r2SCAN+rVV10 run on monoclinic PuTbK2Te4 (space group P2/m) finished: sizes of spin moments without 4f moments (with spin-orbit coupling, Pu) = 4.80 μB
r2SCAN+rVV10 run on Sr2ThS4 (space group Pbam) finished: electrons per atom (filled shells, Th 6d) = 2.2, electrons per atom (filled shells, Th 5f) = 0.7, band centre from the valence band top (filled shells, Th 5f) = -0.90 eV, electrons per atom (filled shells, S 3p) = 5.1, band centre from the valence band top (filled shells, S 3p) = -1.39 eV